monoclinic ZrO<sub>2</sub>, N<sub>O</sub>-Ti<sub>Zr</sub> pair, charge +2, spin 1/2, on the O site with 3 Zr at a mean 2.09 Å, about C1 symmetry, nucleus: O with 1 N at 1.36 Å, 2 Zr at 2.26 to 2.28 Å and 1 Ti at 2.28 Å, 1.36 Å from the atom with the most spin | hybrid DFT (HSE06) | principal ¹⁷O hyperfine value (smallest in size): 6.30 MHz | principal ¹⁷O hyperfine value (middle in size): 12.4 MHz | principal ¹⁷O hyperfine value (largest in size): -53.9 MHz | core-polarization part of the isotropic ¹⁷O hyperfine coupling: 16.4 MHz
α-cristobalite SiO2(101) with 4.9 single silanols per nm², band of the antisymmetric N-C stretch of CH3 bonded to N (mixed with the rock of CH3 bonded to N; 3 modes per cell) at the reacting site after the step Zr-O-H* + Hf(NMe2)4 → Zr-O-Hf(NMe2)3* + HNMe2 (earlier: ZrCl4 binds at O-H and loses Cl as HCl, then H2O replaces the grafted group's Cl with OH, releasing HCl (three times)), 1.6 nm² cell | r²SCAN+rVV10 (remark: such values missed their lab check in r2SCAN+rVV10; the product may have lower forms) | harmonic wavenumber of the band's lowest mode: 1143 cm-1 | harmonic wavenumber of the band's highest mode: 1177 cm-1
gas-phase ion-pair formation e⁻ + SnEt2Cl → SnEtCl⁻ + C2H5⁺ + e⁻ | CCSD(T)//ωB97X-D3(BJ) (remark: not checked against measurements) | thermochemical threshold energy at 0 K: 8.09 eV
reaction MoH2Cp2* → MoH2(Cp)* + (Cp)* on Mo(321) | harmonic transition-state theory on optB88-vdW//rev-vdW-DF2 (remark: the same calculation in rev-vdW-DF2 missed its lab check on barriers; an adsorbate's ring lies on the surface, and has nearly left its metal; the saddle has no imaginary mode on a rigid slab; it probably has a faster way to split) | log10 of the forward rate constant in s⁻¹ (200 °C): 12.8 | log10 of the forward rate constant in s⁻¹ (300 °C): 12.8 | log10 of the forward rate constant in s⁻¹ (400 °C): 12.7
aqueous half-reaction [Cu(C<sub>6</sub>H<sub>5</sub>O<sub>3</sub>)(H<sub>2</sub>O)<sub>4</sub>]⁺ + e⁻ → [Cu(C<sub>6</sub>H<sub>5</sub>O<sub>3</sub>)(H<sub>2</sub>O)] + 3 H<sub>2</sub>O, ligand, in any protonation state: maltolate | r²SCAN-D4/SMD//B3LYP-D4 with no outer waters and a literature proton hydration energy (remark: the same calculation in ωB97M-V/SMD missed its lab check; the method's mean absolute error on like measurements is 0.26 V) | standard reduction potential vs SHE: -0.11 V
AlN(0001), with OH on three in four of the top Al atoms and H2O on the rest, surface O atom (bonded to H and Al; accepting an H bond from O; level with the adsorbate-free surface's top heavy atom) beside reacted acetic acid (split into C2H3O2 (on Al) and H (on O)), coverage 1.00 per nm² | r²SCAN on r²SCAN+rVV10 geometries (remark: the slab has an unscreened polarization field; the surface is metastable, as it has a lower form; other products may be lower) | Bader charge of O (ground state): -1.44 e | Bader charge of O (with the core hole, counting its charge): -0.84 e
clean Al(111) surface, surface Al atom (bonded to 8 Al, and to Co of the adsorbate; 0.1 Å below the adsorbate-free surface's top heavy atom; one of 2 alike) beside the adsorbed product of the step Co(C5H5)(CO)* → Co(C5H5)* + CO* (earlier: CoCp(CO)2 dissociates at its bond to CO), adsorption density 0.91 nm⁻² | r²SCAN+rVV10 (remark: the product may have lower forms) | shortest bond length Al-Al: 2.63 Å | longest bond length Al-Al: 2.95 Å | bond length Al-Co (to the adsorbate): 2.27 Å
amorphous In-Zn-O with In:Zn = 2:1, Zn atom (bonded to 4 O; 2.66 Å from the defect) at an O vacancy holding one H (charge -1; as H on metal; the missing O was bonded to 3 In and 1 Zn; nearest metals In at 1.8 Å, In at 2.3 Å, Zn at 2.7 Å, In at 3.7 Å and In at 3.8 Å) | HSE06 on r²SCAN geometries (remark: such values missed their lab check; a learned potential made the glass; it may ionize in a larger cell; metals trap two of the electrons, and in HSE06 such forms are almost never as stable as charge +1) | quadrupole coupling C_Q of ⁶⁷Zn: 38.8 MHz
amorphous 1:2:1 indium-gallium-zinc oxide, In atom (bonded to 6 O at 2.16 to 2.50 Å), non-defective cell, melt-quench realization 7 | r²SCAN with semicore states (remark: such values missed their lab check, which had only other elements; a learned potential made the glass) | quadrupole coupling C_Q of ¹¹⁵In: 132 MHz
trisilylamine adsorbed on bare In0.5Ga0.5As(110), coverage 0.69 per nm², intact | r²SCAN+rVV10 (remark: this method missed its lab check; the alloy is an ordered stand-in) | adsorption energy (negative if bound): -0.77 eV
Hacac adsorbed on Al/Cu-terminated η2-CuAl(001) (axes b < c < a), Hacac: acetylacetone (enol) | r²SCAN+rVV10//rev-vdW-DF2 (remark: the same calculation in rev-vdW-DF2 missed its lab check) | adsorption energy (negative if bound): -2.57 eV | formation energy (against CH4(g), H2O(g) and H2(g)): 3.46 eV
V2AlC (P63/mmc), interstitial O, most stable site, O next to 3 Al and 2 V, O taken from H2O with release of H2 | RPBE on rescaled r²SCAN geometries (remark: not checked against measurements) | solution energy (without zero-point energy): -0.26 eV | solution energy (with zero-point energy from r2SCAN): -0.46 eV